DFT results

According to mBEEF, a neutral La interstitial in La2Au4InGa3 (space group P-4m2) (30-atom cell) has an average DOS within approximately ±0.4 eV of the Fermi level of 0.447 states/eV per atom.